Computed values

1. Au2ZnGa2 [P63/mmc, no. 194], substitutional Ag on the Au site (Ag_{Au}), 1-in-12 replacement: HISS electronic density of states near the Fermi level (within about 0.4 eV) 0.299 states/eV per atom